1. Ruddlesden-Popper phase Sr$_3$Zr$_2$O$_7$, (001) film at -2% biaxial strain, space group Cmc21, the ideal Ruddlesden-Popper cell's axes a ≤ b: r2SCAN+rVV10 (remark: not checked against measurements) average polar displacement of Zr along a 0.007 Å, polar displacement parallel to b averaged over zirconium sites 0.007 Å, avg. Zr polar shift ∥ c 0.000 Å, ionic contribution to the polarization based on formal charges 3.3 μC/cm²